Simulation summary

At the r2SCAN level, Sn<sub>2</sub>Ni<sub>3</sub>Cu<sub>2</sub> [C2/m] (at a pressure of 6 GPa) shows a distance from copper to the furthest atom in its first coordination sphere of 2.750 Å and a ΔV/V of -4.733 %. According to r2SCAN+D3(BJ), MoSeTe [C2/m] has a shortest Mo–X distance (X any atom) of 2.495 Å. According to HSE06, Ge<sub>6</sub>S<sub>5</sub> [C2/m] (remark: doubtful: it includes the strain energy of another functional's geometry) has an enthalpy of formation of 0.06 eV per atom. At the HSEsol level, SnCo<sub>2</sub>Mn [Fm-3m] ((111) plane strained biaxially by +1.5%, remaining dimensions unchanged) shows a calculated VBM–CBM gap of 0.00 eV. At the PET-OMat-S (machine-learned potential) level, CoZr<sub>5</sub> [Cmmm] shows a G<sub>H</sub> of 29.82 GPa, a VRH Young's modulus of 80.91 GPa, a ν (Hill average) of 0.357, an isotropic aggregate V<sub>P</sub> of 4.427 km/s, a polycrystalline shear wave velocity of 2.090 km/s and a θ<sub>D</sub>^el of 254.3 K. According to PBEsol, CuMo [Pmma] (cell parameters taken from MoIr) has a density of states within about 0.2 eV of the Fermi energy of 0.767 states/eV per atom and a ⟨v<sub>F</sub>⟩ of 3.783 10⁵ m/s. At the HSE06 level, Y<sub>4</sub>Sb<sub>3</sub>Se [Pmm2] shows a calculated VBM–CBM gap of 0.00 eV. At the M08-SO level, Cd2Zn3S4Te [R3m] (on the lattice of Mg2Zn3S4Te) shows a strong-absorption onset (α = 10 μm⁻¹) of 4.828 eV, a R(589 nm) of 15.89 %, a refractive index at 589 nm of 2.326, an extinction coefficient at 589 nm of 0.001, a refractive index at 193 nm of 3.158 and an extinction coefficient at 193 nm of 0.827.